## Pt2Sn3 [P63/mmc], dilute In dopant
r2SCAN meta-GGA results
remark: it replaces Sn
dissolution enthalpy under solute-saturated conditions: 0.05 eV
ΔV on adding the solute: -0.9 Å³ per solute atom

## Ca2NiWO6 [P21/c]
r2SCAN+U results
net magnetization: 0.00 μB/atom

## Co(OH)2 [C2/m], (110) surface, ending in OH over Co, from the bulk band edges
r2SCAN+U+rVV10 results
valence band maximum below the vacuum level: 4.54 eV

## TiCu3 [Pmmn]
r2SCAN meta-GGA results
first-neighbor distance r(Cu–Cu): 2.51 Å
nearest-neighbour bond length d(Ti–Cu): 2.56 Å

## ErZnTl [P63/mmc], (20-23) surface, top layer Tl, then Er
r2SCAN meta-GGA results
electron work function: 3.94 eV

## SrGa2O4 [P21/c], oxygen-site nitrogen (N(O)), 4e (0.45, 0.14, 0.47)
HSE06 hybrid DFT results
zero-phonon line (ZPL) for hole capture at q = -1: 3.03 eV
structural relaxation energy after a defect of charge -1 captures a hole: 1.72 eV
average phonon energy ⟨ħω⟩ for hole trapping at a defect of charge -1: 42 meV
lower limit on the Huang–Rhys factor for hole capture by a center of charge -1: 40.7
classical NMP hole-capture barrier (initial charge state -1): 0.25 eV
PL peak position for radiative hole capture by the -1 charge state: 1.31 eV

## RbGdSe2 [R-3m], (10-14) surface, top layer Se, then RbGd
r2SCAN+rVV10 results
μ_loc (topmost Gd atoms): 6.98 μB

## ScGa [Cmcm], (001) surface, top layer ScGa, then ScGa
r2SCAN meta-GGA results
surface energy: 1.53 J/m2

## TiNb4In [Cmmm], (110) surface, top layer In, then Nb
r2SCAN meta-GGA results
electron work function: 4.36 eV

## shandite (Ni3Pb2S2)
r2SCAN meta-GGA results
calculated energy gap: 0.00 eV

## Ho2O2S [P-3m1], (01-11) surface, top layer O, then Ho, from the bulk band edges
r2SCAN meta-GGA results
remark: 4f levels left out
valence band maximum below the vacuum level: 5.69 eV

## MgZr2O5 [Cmcm], (001) surface, ending in half a plane of MgO over O
r2SCAN meta-GGA results
energy of occupied surface states above the valence band maximum: 0.40 eV
depth of empty surface states below the conduction band minimum: 0.16 eV
mean of the two principal surface stresses (tension positive): 0.2 N/m